First-principles data

Compound; Symmetry; Case; Method; Remark; Change in the rigid work of separation per In atom (from the pure crystal's) [eV]; Peak traction (in rigid separation, estimated at r2SCAN's peak opening) [GPa]; Relative change in the peak traction (from the pure crystal's, estimated at r2SCAN's peak opening) [%]
Ru; P63/mmc; cleavage through a sheet of In on Ru sites in the (0001) plane, 3.95 In per nm² or 1 per 4 primitive cells of the plane, neutral cell, cut between atomic planes 2.13 Å apart; r²SCAN+rVV10 on r²SCAN geometries; "not checked against measurements; r2SCAN probably overstates the clean faces' magnetism"; -1.93; 34.7; -17.3